HSE06 predicts that Cu5Ga2Al3O10 in C2/m has a calculated band gap of 3.08 eV.

r2SCAN+rVV10 gives PbBiCuO2Se in P4/nmm (orbitals: Bi Cu O Pb Se) an exfoliation energy of 25.5 meV/Å², a share of Bi s at the top of a free layer's filled states of 4 %, a share of Bi p at the top of a free layer's filled states of 4 %, a share of Cu s at the top of a free layer's filled states of 0.00 %, a share of Cu d at the top of a free layer's filled states of 41 % and a share of O s at the top of a free layer's filled states of 0.00 %.

a search for surface states (r2SCAN) predicts that Ge(SO₄)₂ (germanium(IV) sulfate) in P2₁/c (face: (0 1 1)) has a calculated part of the gap that surface states fill of 1.73 eV, a calculated reach of filled surface states into the gap of 1.73 eV and a calculated reach of empty surface states into the gap of 0.00 eV.

the study of doping limits (r2SCAN+rVV10, against HSE06's band edges) predicts that strontium calcium tin telluride (SrCa₂SnTe₄) in I4/mmm has a p-type doping limit above the valence-band top of -0.43 eV and a n-type doping limit below the conduction-band bottom of 0.54 eV.

r2SCAN gives La4NiAu3Pb4 in P-43m a net magnetic moment of 0.00 μB/atom.

r2SCAN predicts that the (0001) surface plane of iron tin germanide (Fe₃SnGe) in R3̄m has a work function of 4.70 eV.

HSE06 predicts that lithium gallium nitride (Li₃Ga₂N₃) in P3m1 has a net magnetic moment of 0.00 μB/atom.

r2SCAN+rVV10 gives InS (indium monosulfide) in I4/mcm a density of 4.90 g/cm³, an energy above competing phases of 131 meV/atom and a cohesive energy of 3.42 eV/atom. As measured, InS (Pnnm) has a density of 5.18 g/cm³.

r2SCAN+U ΔSCF, scaled to measurement predicts that Al₂Y₃B₃O₁₂ in Ia3̄d has an estimated energy of Ce³⁺'s lowest 4f-5d absorption of 1.27 eV.

r2SCAN+U gives copper molybdenum oxide (Cu₂MoO₄) in I4̄3d a formation energy of -1.23 eV/atom.

r2SCAN gives the (100) surface plane of spinel zirconium(IV) nitride an ionization energy of 4.67 eV.

r2SCAN predicts that magnesium indium iodide (MgInI₃) in Pnma has a density of 4.66 g/cm³, an energy above competing phases of 14 meV/atom and a cohesive energy of 2.52 eV/atom.

r2SCAN predicts that BiNaSiO₅ in P1̄ has a shear modulus of 46 GPa and a Young's modulus of 117 GPa.

r2SCAN gives Li3Ta3O8 in R-3m a net magnetic moment of 0.00 μB/atom.

band alignment (HSE06, as a correction to r2SCAN) predicts that the (011̄2) surface plane of calcium tin fluoride (CaSnF₆) in R3̄ (against: Si) has a barrier for electrons from silicon by HSE06 of 0.65 eV, a barrier for holes from silicon by HSE06 of 6.33 eV and a limiting barrier from silicon by HSE06 of 0.65 eV.

LDA predicts that the (001) surface plane of thorium nickel nitride (Th₂NiN) in Cmcm (spin polarisation off) has a surface energy of 1.33 J/m2.